DFT results

r²SCAN predicts that CaPt$_{2}$Si$_{2}$ (I4/mmm, No. 139) has a perceptual lightness L* of 86, a redness (a*) of -1, a yellowness (b*) of 2 and a colour coordinate C* (CIELAB) of 3.

r²SCAN predicts that Nb$_{3}$MoGa (Imma, No. 74) has a perceptual lightness L* of 84, a redness (a*) of -1, a yellowness (b*) of 5 and a colour coordinate C* (CIELAB) of 5.

r²SCAN gives TaNb$_{3}$Mo$_{4}$ (Pmmm, No. 47) a perceptual lightness L* of 78, a redness (a*) of 3, a yellowness (b*) of -2 and a colour coordinate C* (CIELAB) of 4.

r²SCAN gives Zr$_{2}$TiAuO (P4/mmm, No. 123) a perceptual lightness L* of 79, a redness (a*) of 2, a yellowness (b*) of 0.00 and a colour coordinate C* (CIELAB) of 2.